a-TiSi2O6, one H2 molecule, at the minimum-energy site of one simulation cell, centre 3.09 Å from the closest atom of the guest-free glass, closest contact H···O = 2.90 Å
functional: rev-vdW-DF2 on r2SCAN+rVV10 geometries
remark: not checked against measurements; a learned potential made the glass
ΔE_sol (free gas → dissolved state, negative if exothermic): -0.15 eV

interstitial H in amorphous In-Sn-O with an In/Sn atomic ratio of 9/1, sample #5 (153 atoms), Fermi level at the CBM, relative to ½H2
functional: HSE06 (relaxed in HSE06)
remark: a learned potential made the glass; the activation energy is too high, to judge by measurements
E_form,min + E_mig (long-range), charge +1: -0.35 eV

AlSb (F-43m, cubic), carbon dopant on an antimony site (C_Sb)
functional: DD-RSH-CAM
nearest-neighbour C–Al distance, charge state -1: 2.06 Å
Δr(C) from the lattice site, q = -1: 0.01 Å

amorphous In-Ga-Zn oxide (In:Ga:Zn = 2:3:1), O atom (bonded to 2 Ga and 1 Zn; 3.23 Å from the defect) at interstitial H (charge -1; as a hydroxyl; nearest metals Ga at 2.3 Å, Ga at 2.4 Å, Ga at 2.5 Å, In at 2.5 Å and In at 2.8 Å)
functional: HSE06 on r2SCAN geometries
remark: such values missed their lab check; a learned potential made the glass; it may ionize in a larger cell; metals trap two of the electrons, and in HSE06 such forms are almost never as stable as charge +1
C_Q(¹⁷O): 5.61 MHz

CH2CHCHCH2_ads → CH2CHCHCH_ads + H_ads on silicon-terminated TiSi2(111) with the C54 structure
functional: rev-vdW-DF2
carbon-hydrogen distance in the activated complex (bond being broken): 1.60 Å
ν‡ (magnitude of the imaginary frequency, fixed slab): 841 cm⁻¹
net adsorbate charge at the transition state from Bader analysis: -1.66 e
ΔZPE‡ (forward): -0.13 eV

non-crystalline InGaZnO4 with 6.9 surface OH per nm², reaction O-H* + Ta(NtBu)(NEt2)3 → O-Ta(NtBu)(NEt2)2* + HNEt2 (first ligand exchange), in-plane supercell area 1.16 nm²
functional: RPBE//r2SCAN+rVV10
remark: r2SCAN+rVV10 missed its lab check on barriers; crowded by its periodic images; includes a rearrangement after desorption; one patch of a glass that a learned potential made
overall barrier height, largest energy difference between any state and a later, higher one, counting desorption: 1.97 eV

β-Si3N4(0001) with 6.0 NH2 and 6.0 NH per nm², etch step (*N)2(*NH)SiF + HF(g) + H2O(g) → (*N)2SiF2···*NH2 + H2O(g) (HF adding across the Si-N back bond (to *NH), with H2O as the proton's relay; biaxially strained by +4%), 1.62 nm² cell
functional: r2SCAN+rVV10
outward surface dipole change per cell from before to after the step, with any gas-phase product removed: -0.05 e Å

reaction MoCp(CO)2(NO)* → Mo(CO)2(NO)* + (Cp)* on Mo(110) precovered with 11.4 H per nm², slab cell with a surface area of 1.75 nm²
functional: harmonic transition-state theory on r2SCAN+rVV10//rev-vdW-DF2
remark: the same calculation in rev-vdW-DF2 missed its lab check on clean surfaces' barriers; an adsorbed state may be short-lived; DFT didn't follow the whole path; may be too fast, as any rise to the separated fragments isn't counted
200 °C forward rate constant, log10(k/s⁻¹): -35.1
300 °C forward rate constant, log10(k/s⁻¹): -26.6
400 °C forward rate constant, log10(k/s⁻¹): -20.6